DFT results

| formula | space group | system | method | mean density of states in a window of roughly ±0.4 eV centred on EF [states/eV per atom] |
|---|---|---|---|---|
| Hf4CuZn | P4/mcc | neutral Cu vacancy, 24-atom cell | BLYP | 1.085 |